Calculated properties

DFT-PBEsol predicts that K2MoF5 (P4/mmm) (remark: not the ground state; doubtful: two programs disagree under PBEsol) has a heat of formation of -2.48 eV per atom.
DFT-PBEsol gives magnesium tantalum nitride (MgTaN2) (#166) a heat of formation of -1.21 eV per atom.
DFT-PBEsol predicts that potassium indium sulfide (KInS) (#63) has a heat of formation of -0.79 eV per atom.
vdW-DF2 gives AgNO3 (silver nitrate) (#167) a heat of formation of -0.32 eV per atom. Experiment gives AgNO3 (Pbca) a formation enthalpy of -123.1 kJ/mol (298 K).
DFT-HSE06 gives Fr2PI5 (#107) a heat of formation of -0.93 eV per atom.
RPA@r²SCAN gives LiKSO4 (I-4) a heat of formation of -2.03 eV per atom.
SevenNet-0+D3(BJ) (machine-learned potential) gives Zr2GeSiO8 (#12) a heat of formation of -2.70 eV per atom.
DFT-r2SCAN gives Sc2As2STe5 (#160) (remark: doubtful: it includes the strain energy of another functional's geometry) a heat of formation of -0.80 eV per atom.
PET-OMAD-S (machine-learned potential) predicts that CdIn4P4S (#160) has a heat of formation of -0.28 eV per atom.
DFT-HSE06 gives ZrNbAl3Ga intermetallic (#160) a heat of formation of -0.48 eV per atom.
DFT-PBEsol predicts that Zr6Ag3Al2In (Cmmm) has a heat of formation of -0.28 eV per atom.
DFT (LDA) predicts that KAlH2 (Cmcm) (remark: doubtful: it includes the strain energy of another functional's geometry) has a heat of formation of -0.25 eV per atom.
r²SCAN+SOC predicts that barium yttrium copper selenide (BaYCuSe3) (#63) (remark: doubtful: it includes the strain energy of another functional's geometry) has a heat of formation of -1.85 eV per atom.
DFT-r2SCAN predicts that potassium lithium arsenide (KLi2As) (#160) has a heat of formation of -0.71 eV per atom.
vdW-DF-cx gives zirconium titanium niobium silicide (ZrTiNb2Si2) (#99) (remark: doubtful: it includes the strain energy of another functional's geometry) a heat of formation of -0.67 eV per atom.
SevenNet-l3i5 (machine-learned potential) gives lithium silver gallium oxide (LiAg2Ga3O6) (#12) a heat of formation of -1.41 eV per atom.
optB88-vdW predicts that thallium cadmium chloride (Tl3Cd2Cl7) (#139) has a heat of formation of -1.26 eV per atom.
DFT (LDA) gives D019 Ti3Sn (P63/mmc) a heat of formation of -0.37 eV per atom.
DFT-HSE06 predicts that TiVS3Se (#8) (remark: doubtful: it includes the strain energy of another functional's geometry) has a heat of formation of -1.19 eV per atom.
MS2 gives GaB2NP2 (#156) (remark: doubtful: it includes the strain energy of another functional's geometry) a heat of formation of -0.51 eV per atom.
SevenNet-0 (machine-learned potential) gives In4PN2Sb (#6) (remark: doubtful: it relaxed to a cell whose proportions differ from the given one's by over 8%) a heat of formation of 0.12 eV per atom.
DFT-r2SCAN gives niobium zinc aluminum carbide (Nb4ZnAlC2) (#187) a heat of formation of -0.53 eV per atom.
r²SCAN-L predicts that VPtS3Te (#156) (remark: doubtful: it includes the strain energy of another functional's geometry) has a heat of formation of -0.58 eV per atom.
OFR2 gives HfZr3C2As2 (P3m1) (remark: doubtful: it includes the strain energy of another functional's geometry) a heat of formation of -1.14 eV per atom.
DFT-PBEsol predicts that Hf2RhGa intermetallic (#123) has a heat of formation of -0.59 eV per atom.
r²SCAN+SOC predicts that HfAgZn2 (Fm-3m) has a heat of formation of -0.07 eV per atom.
DFT-r2SCAN predicts that HfZrCo2Zn intermetallic (#44) has a heat of formation of -0.27 eV per atom.
DFT (LDA) gives calcium nickel germanide (CaNiGe) (#129) (remark: doubtful: it includes the strain energy of another functional's geometry) a heat of formation of -0.62 eV per atom.
r²SCAN-L gives RuAl2 (P4/mmm) a heat of formation of -0.53 eV per atom.
r²SCAN+D3(BJ) gives scandium tantalum niobium oxide (Sc2TaNbO8) (#3) (remark: doubtful: it includes the strain energy of another functional's geometry) a heat of formation of -3.46 eV per atom.
DFT-PBEsol gives Ca2Mg2AsS2Cl (#44) a heat of formation of -1.56 eV per atom.
DFT-PBEsol predicts that LiAlTe2 (lithium aluminum telluride) (#140) has a heat of formation of -0.59 eV per atom.